Computed values

Within transition-state theory on optB88-vdW//r2SCAN+rVV10, MoCl5 adsorbed on a full inhibitor layer of (dimethylamino)dimethyl(octyl)silane (bound by SiMe2(nOct)(NMe2) + H* → SiC10H23* + C2H7N; 2.8 per nm²) on a-SiO2 with an OH site density of 4.1 sites/nm² (10 Pa gas pressure, 1.45 nm² cell) (remark: not checked against measurements; one patch of a glass that a learned potential made; the slab has a lower form; with estimated vibrations) is found to have a log10 of the equilibrium fractional coverage by the intact molecule, ignoring reactions (400 °C) of -5.0.
The reaction Mo(cht)(CO)3 → C10H7MoO3* + H* (by C-H scission, on the surface's metal atoms; Mo(cht)(CO)3 = tricarbonyl(cycloheptatriene)molybdenum) at a full inhibitor layer of pyridine (bound by pyridine → C5H4N* + ½ H2; 4.5 per nm²) on bare TiN(100) (1.78 nm² cell) was studied in rev-vdW-DF2//r2SCAN+rVV10 (remark: not checked against measurements; a higher saddle may lie on the way), where its transition-state energy (relative to the separated reactants) equals 2.78 eV and its shift of the transition-state energy by the inhibitor (inhibited less uninhibited surface, each at its best site) equals 2.95 eV.
Within transition-state theory on r2SCAN+rVV10, the reaction [C4H9S]* + Ru(acac)3 → acac* + [C4H9S]Ru(acac)2 (Ru(acac)3 = tris(acetylacetonato)ruthenium) at a full inhibitor layer of butanethiol (bound by BuSH → C4H9S* + ½ H2; 5.7 per nm²), less one molecule per cell, on pristine Ru(0001) (10 Pa gas pressure, 1.57 nm² cell) (remark: not checked against measurements; a structure isn't fully relaxed; a surface atom is drawn up, over an unknown barrier; from a constrained structure, not a true saddle; with estimated vibrations) is found to have a log10 of the prefactor of the reaction from the adsorbed state in s⁻¹ (250 °C) of 8.6 and a log10 of the rate constant of the reaction from the adsorbed state in s⁻¹ (250 °C) of -51.9.
The reaction MoCl5 → MoCl4* + Cl* at a full inhibitor layer of phenylphosphonic acid (bound by PhPO3H2 → PC6H6O3* + ½ H2; 2.0 per nm²), less one molecule per cell, on bare W(110) (1.48 nm² cell, gas at 10 Pa) was studied in transition-state theory on r2SCAN+rVV10 (remark: not checked against measurements; from a constrained structure, not a true saddle; other bonds change too; the product can fall back, so it assumes a further step that takes 1 s; with estimated vibrations), where its log10 of the net rate per site in s⁻¹, ignoring competing reactions (250 °C) equals 2.4, its log10 of the net rate per site in s⁻¹, ignoring competing reactions (400 °C) equals 2.1 and its log10 of the net rate per site in s⁻¹, ignoring competing reactions (550 °C) equals 1.9.
The reaction Ta(NMe2)5 → Ta(NMe2)4* + NMe2* (Ta(NMe2)5 = pentakis(dimethylamido)tantalum) at a full inhibitor layer of bis(dimethylamino)dimethylsilane (bound by SiMe2(NMe2)2 → SiC4H12N* + C2H6N*; 1.3 per nm²), less one molecule per cell, on bare TaN(100) (cubic, distorted) (simulation cell cross-section 1.54 nm²) was studied in optB88-vdW//r2SCAN+rVV10 (remark: not checked against measurements; its electronic state is in doubt; the ideal slab's distortion is peculiar to this cell), where its reaction energy (from the separated reactants to the adsorbed products) equals -1.84 eV.
The reaction [C8H11O2Si]* + HfCp(NMe2)3 → NMe2* + [C8H11O2Si]Hf(C5H5)(NMe2)2* (HfCp(NMe2)3 = (cyclopentadienyl)tris(dimethylamido)hafnium) at a full inhibitor layer of trimethoxy(phenyl)silane (bound by SiPh(OMe)3 + H* → SiC8H11O2* + CH4O; 2.5 per nm²) on a-HfO2 with an OH site density of 6.7 sites/nm² (10 Pa gas pressure, 1.19 nm² cell) was studied in transition-state theory on optB88-vdW//r2SCAN+rVV10 (remark: not checked against measurements; from a constrained structure, not a true saddle; one patch of a glass that a learned potential made; with estimated vibrations), where its Arrhenius activation energy of the reaction from the adsorbed state (250 °C) equals 4.11 eV, its log10 of the rate constant of the reaction from the adsorbed state in s⁻¹ (250 °C) equals -31.5 and its log10 of the reaction probability per collision (250 °C) equals -41.4.
Within r2SCAN+rVV10, the reaction MoCl5 → MoCl4* + Cl* at a full inhibitor layer of aniline (bound by aniline → C6H6N* + ½ H2; 3.9 per nm²), less one molecule per cell, on O-precovered Mo(110) (θ = 0.5 ML, threefold hollows, 2×1 structure) (simulation cell cross-section 1.82 nm²) (remark: not checked against measurements) is found to have a reaction energy (from the separated reactants to the adsorbed products) of -2.20 eV.
Within transition-state theory on HSE06-D3(BJ)//r2SCAN+rVV10, the reaction Si-H* + MoCl5 → Si-Cl* + MoHCl4 on β-Si3N4(0001) with a mixed termination of Si-H at 6.0 nm⁻² and NH at 6.0 nm⁻² (10 Pa gas pressure, 1.50 nm² cell) (remark: r2SCAN+rVV10 missed its lab check on sticking probabilities; with estimated vibrations) is found to have a log10 of the reverse rate constant in s⁻¹ (250 °C) of 2.3 and a log10 of the reaction probability per collision (250 °C) of -5.5.
The initial uptake of bis(cyclopentadienyl)ruthenium with no inhibitor on bare Ru(0001) versus α-cristobalite SiO2(101) with 4.9 single silanols per nm² (10 Pa precursor partial pressure) was studied in transition-state theory on optB88-vdW//r2SCAN+rVV10 (no better than guessing on published processes) (remark: r2SCAN+rVV10 missed its lab check on sticking probabilities; first steps on ideal surfaces, not a film's selectivity; the limits are for a further step that takes 1 s or no time; this approach missed its lab check on selectivity; uptake on Ru(0001) may be too high), where its lower limit of log10 of the uptake rate on Ru(0001) over that on hydroxylated cristobalite (150 °C) equals 13.5 and its upper limit of log10 of the uptake rate on Ru(0001) over that on hydroxylated cristobalite (150 °C) equals 20.0.
Within transition-state theory on rev-vdW-DF2//r2SCAN+rVV10, MoO2Cl2 adsorbed on a full inhibitor layer of pinacolborane (bound by HBpin + H* → BC6H12O2* + H2; 2.7 per nm²), less one molecule per cell, on a-Al2O3 with an OH site density of 7.2 sites/nm² (simulation cell cross-section 1.11 nm²) (remark: not checked against measurements; one patch of a glass that a learned potential made; the slab has a lower form; with estimated vibrations) is found to have a Arrhenius activation energy of molecular desorption (400 °C) of 1.14 eV, a log10 of the rate constant of molecular desorption in s⁻¹ (250 °C) of 7.4, a log10 of the rate constant of molecular desorption in s⁻¹ (400 °C) of 9.9 and a log10 of the rate constant of molecular desorption in s⁻¹ (550 °C) of 11.4.